[DFT-r2SCAN] tetragonal niobium nitride Nb4N5 [I-4m2]: magnetization M = 0.00 μB per atom
[r2SCAN+rVV10] orthorhombic sodium magnesium chloride Na2MgCl4 [Pbam]: magnetization M = 0.00 μB per atom
[DFT-r2SCAN] orthorhombic scandium aluminum nitride ScAl2N3 [Immm]: magnetization M = 0.00 μB per atom
[r2SCANh] Zn16PbSn8Si7P32 [P-4]: magnetization M = 0.00 μB per atom
[r2SCAN+rVV10] tetragonal intermetallic W8SnBi [P4/mmm]: magnetization M = 0.00 μB per atom
[r2SCAN+rVV10] triclinic Cu15Mg6Cd4Sb5O30 [P-1]: magnetization M = 0.00 μB per atom
[DFT-r2SCAN] In6Zr9N13 [P-3m1]: magnetization M = 0.00 μB per atom
[r2SCAN+rVV10] Ba2SiAs4 [I-42d]: magnetization M = 0.00 μB per atom